First-principles data

Crystal & Symmetry & System & Functional & Remark & Result \\
\hline
PbGeTi2O6 & P4/mmm & on the lattice of PbGeHf2O6 & PBE & - & reciprocal of the direction-averaged inverse hole effective mass 1.004 m0 \\
CuP2 & P21/c, monoclinic & applied [010]–[001] shear of +0.75% & LDA & doubtful & reciprocal of the direction-averaged inverse hole effective mass 0.358 m0 \\
HfZrS3Se & P3m1 & - & PBE & - & reciprocal of the direction-averaged inverse hole effective mass 0.293 m0 \\
HfSi3C4 & P3m1 & - & GFN1-xTB (tight binding) & doubtful & reciprocal of the direction-averaged inverse hole effective mass 3.560 m0 \\
InGa3Al2P6 & Pm, monoclinic & +1% axial strain in the [010] direction & PBE & doubtful & reciprocal of the direction-averaged inverse hole effective mass 0.251 m0 \\
Sc2GaAlO6 & Cm, monoclinic & - & mBJ & doubtful & reciprocal of the direction-averaged inverse hole effective mass 2.304 m0 \\
rutile HfO2 & P42/mnm & - & PBEsol & - & reciprocal of the direction-averaged inverse hole effective mass 2.261 m0 \\
K2CuF4 & P21/c & - & r2SCAN & doubtful & reciprocal of the direction-averaged inverse hole effective mass 7.173 m0 \\
PbHgTe2 & R3m, rhombohedral & (0001) plane strained biaxially by +3.6% & r²SCAN+D3(BJ) & - & reciprocal of the direction-averaged inverse hole effective mass 0.499 m0; strain energy per atom 16.97 meV atom⁻¹; avg. in-plane stress (+ = tension) 1.926 GPa \\
SrCaTiSnO6 & I-4 & -1.5% biaxial strain in the (100) plane, other dimensions held & LDA & doubtful & reciprocal of the direction-averaged inverse hole effective mass 2.086 m0 \\
KLiTa2O6 & R32, rhombohedral & - & PBEsol & - & reciprocal of the direction-averaged inverse hole effective mass 2.216 m0 \\
LiBaLaTeO6 & F-43m, cubic & at 8 GPa & PBEsol & doubtful & reciprocal of the direction-averaged inverse hole effective mass 1.179 m0 \\